Compound  System  Method  Remark  Result
vacuum-separated HfO₂ (010) slab containing 2 cation planes and constructed from the nonpolar orthorhombic structure (space group Pbcn)  indices defined for lattice constants 4.9, 5.7, 5.2 Å, nothing adsorbed  r²SCAN+rVV10  this method missed its lab check  percentage change from bulk in the separation of cation layers 1 and 2 (labelled from the surface inwards, mean of upper and lower faces) -5.2 %
unsupported (111) nanosheet comprising 2 cationic layers of orthorhombic Pca21-ZrO₂  polarized along c, with OH⁻ and H⁺ bound to the positive and negative surfaces respectively, each at a coverage of 1 per 46 Å²  r²SCAN+rVV10  not checked against measurements  cation interlayer relaxation Δd_1,2 vs. bulk (counted from the P+ surface) 0.2 %